Computed values

According to DFT (r2SCAN), YNi4B [P6/mmm] has a heat of formation of -0.5 eV atom⁻¹. At the DFT (r2SCAN) level, the (100) surface plane of BaRhP [P213] shows a work function Φ of 2.7 eV. According to DFT (r2SCAN), Mn2CuAl3 [Cmmm] has an atomic volume of 14 A^3/atom. At the hybrid DFT (HSE06) level, Cd2SiO4 [Pnma] shows a heat of formation of -1.9 eV atom⁻¹. At the DFT-PBEsol level, the (111) surface plane of YCuSb2 [P4/nmm] shows a surface energy per unit area of 0.9 J m⁻². At the DFT (r2SCAN) level, Sc2HfN3 [P-3m1] shows a bulk elastic modulus of 232 GPa. At the HSEsol level, RbNbO3 (rubidium niobate) [P4mm] shows a net magnetic moment μ of 0.0 μB per atom. According to DD-RSH-CAM, brownmillerite-type C2A has a computed E_g^dir − E_g (DD-RSH-CAM) of 0.00 eV. According to r2SCAN+rVV10, TiSnO4 [Cmmm] has an atomic volume of 11 A^3/atom. At the r2SCAN+rVV10 level, Ga7AlSb8 [F-43m] shows a net magnetic moment μ of 0.0 μB per atom. According to DFT (r2SCAN), HoPt2 [Fd-3m] has a volumetric mass density of 16.71 g/cm^3, a formation energy ΔE_cp relative to the most competing phases of 61 meV atom⁻¹ and a DOS(E_F) of 0.49 per eV per atom. According to r2SCAN+U, BaTbCuO2(BO3) [P4bm] has a thermal-conductivity-weighted median phonon mean free path Λ_50 at 300 K (Boltzmann transport, r2SCAN with Hubbard U) of 14.7 nm and a 4-phonon to total scattering rate ratio τ_4ph⁻¹/τ_tot⁻¹ for heat-carrying modes (phonon BTE, r2SCAN+U, 300 K) of 12.0 %. At the DFT (r2SCAN) level, the (10-14) surface plane of Li4Ta3NbO12 [R3] shows a surface energy per unit area of 1.0 J m⁻². At the DFT (r2SCAN) level, HfAg3 [P4/nmm] shows a heat of formation of 0.0 eV atom⁻¹. At the r2SCAN+rVV10 level, BaSbSe2F [P-1] shows a net magnetic moment μ of 0.0 μB per atom. According to r2SCAN+rVV10, Ag2CdSiTe4 [I-42m] has a min ω_opt(Γ) of 25 cm^-1, a highest phonon frequency at Γ with the non-analytical term correction of 359 cm^-1 and a highest principal value of the static permittivity tensor ε(0) of 12.1.